{"compound": "Ba₂PtNiSb₂ (barium platinum nickel antimonide)", "space_group": "P6̄m2, hexagonal", "method": "r2SCAN", "net magnetic moment μ [μ_B/atom]": 0.1}
{"compound": "CdMnSe₂ (cadmium manganese selenide)", "space_group": "Cm, monoclinic", "system": "+1.6% equibiaxial strain in (001), other strain components zero", "method": "LDA", "net magnetic moment μ [μ_B/atom]": 0.0}
{"compound": "ZrMnPt₂ intermetallic", "space_group": "I4̄m2, tetragonal", "system": "uud state", "method": "HLE17", "net magnetic moment μ [μ_B/atom]": 0.3}
{"compound": "MnCoSb3", "space_group": "Cmmm", "system": "on the lattice of MnCoBi3", "method": "rev-vdW-DF2", "net magnetic moment μ [μ_B/atom]": 0.7}
{"compound": "MnIr2Al", "space_group": "P4/mmm", "method": "PBEsol", "net magnetic moment μ [μ_B/atom]": 1.0}
{"compound": "ZrVSi (zirconium vanadium silicide)", "space_group": "P6̄2m, hexagonal", "system": "keeping the ZrTiSi lattice", "method": "r2SCAN", "net magnetic moment μ [μ_B/atom]": 0.6}
{"compound": "RbFeF6", "space_group": "R-3", "method": "RS-DDH", "net magnetic moment μ [μ_B/atom]": 0.4}
{"compound": "Hf2Ti2Cr3N7", "space_group": "R3m", "system": "at 3 GPa", "method": "PBEsol", "net magnetic moment μ [μ_B/atom]": 0.4}
{"compound": "ScMnCl₅ (scandium manganese chloride)", "space_group": "C2/c, monoclinic", "method": "r2SCAN", "net magnetic moment μ [μ_B/atom]": 0.7}
{"compound": "Fe8P2Sb5As", "space_group": "Cm", "method": "HSE06", "net magnetic moment μ [μ_B/atom]": 1.0}
{"compound": "Ti₃PtO (titanium platinum oxide)", "space_group": "Pm3̄m, cubic", "method": "AM05", "remark": "doubtful", "net magnetic moment μ [μ_B/atom]": 0.0}
{"compound": "Co₃Sn₂Pd₂Ni intermetallic", "space_group": "P4̄m2, tetragonal", "method": "AM05", "net magnetic moment μ [μ_B/atom]": 0.5}
{"compound": "CrPb₂ intermetallic", "space_group": "P6₂22, hexagonal", "method": "r2SCAN", "net magnetic moment μ [μ_B/atom]": 1.5}
{"compound": "FePt₂Ni intermetallic", "space_group": "P4/mmm, tetragonal", "system": "(001) plane strained biaxially by +1.5%", "method": "r2SCAN", "net magnetic moment μ [μ_B/atom]": 1.3}
{"compound": "UNi₂B₂C", "space_group": "I4/mmm, tetragonal", "method": "PBEsol+SOC", "net magnetic moment μ [μ_B/atom]": 0.0}
{"compound": "CsKUBr₆ (cesium potassium uranium bromide)", "space_group": "F4̄3m, cubic", "system": "(111) plane strained biaxially by +1.5%", "method": "r²SCAN-L", "net magnetic moment μ [μ_B/atom]": 0.2}
{"compound": "Au₄CoGa intermetallic", "space_group": "Cmmm, orthorhombic", "method": "PBEsol", "net magnetic moment μ [μ_B/atom]": 0.2}
{"compound": "Pb2RuTaO6", "space_group": "P4/mmm", "system": "at 5 GPa", "method": "HSE06", "net magnetic moment μ [μ_B/atom]": 0.1}
{"compound": "dicobalt boride", "space_group": "P6₃/mmc, hexagonal", "experiment": "Co2B (Al2Cu type, I4/mcm): saturation moment per atom = 0.507 μB (bulk magnetic measurements)", "method": "SCAN", "net magnetic moment μ [μ_B/atom]": 0.8}
{"compound": "MgMn₂SSe₂", "space_group": "Imm2, orthorhombic", "method": "HSE06", "remark": "not the ground state", "net magnetic moment μ [μ_B/atom]": 1.7}
{"compound": "FeCo4Pt6Mn", "space_group": "Pmm2", "method": "r2SCAN", "net magnetic moment μ [μ_B/atom]": 1.4}
{"compound": "MnAu₄Mg₃ intermetallic", "space_group": "I4/mmm, tetragonal", "method": "vdW-DF-C09", "net magnetic moment μ [μ_B/atom]": 0.5}
{"compound": "Co6SiSb", "space_group": "P4/mmm", "system": "-2.25% uniaxial strain along [001], other dimensions held", "method": "PBEsol", "net magnetic moment μ [μ_B/atom]": 0.2}
{"compound": "BiVCl6", "space_group": "R-3", "system": "-2% uniaxial strain along [0001]", "method": "PBEsol", "net magnetic moment μ [μ_B/atom]": 0.2}
{"compound": "V₆AlGa intermetallic", "space_group": "P4̄m2, tetragonal", "method": "r2SCAN", "net magnetic moment μ [μ_B/atom]": 0.4}
{"compound": "CoPd", "space_group": "R-3m", "system": "at 10 GPa", "experiment": "CoPd (phase not stated) at ambient pressure: saturation moment per atom = 1.16 μB", "method": "r²SCAN-L", "net magnetic moment μ [μ_B/atom]": 1.1}
{"compound": "TiCrAl₆ intermetallic", "space_group": "P4/mmm, tetragonal", "method": "r2SCAN", "net magnetic moment μ [μ_B/atom]": 0.3}
{"compound": "GdCu2", "space_group": "Imma", "system": "+3% biaxial strain in the (001) plane, other dimensions held", "method": "r2SCAN", "net magnetic moment μ [μ_B/atom]": 2.5}
{"compound": "Mn3Si", "space_group": "Pm-3n", "system": "at 8 GPa", "method": "HSE06", "remark": "doubtful: the cell isn't fully relaxed", "net magnetic moment μ [μ_B/atom]": 2.6}
{"compound": "Co2Pt2NiAl5", "space_group": "Amm2", "method": "HSE06", "net magnetic moment μ [μ_B/atom]": 0.3}
{"compound": "Nb2CoAl3", "space_group": "Cmmm", "method": "r2SCAN", "net magnetic moment μ [μ_B/atom]": 0.3}
{"compound": "CrFeIr₂ intermetallic", "space_group": "Pmmm, orthorhombic", "system": "+3% equibiaxial strain in (001), other strain components zero", "method": "TM", "remark": "doubtful", "net magnetic moment μ [μ_B/atom]": 0.4}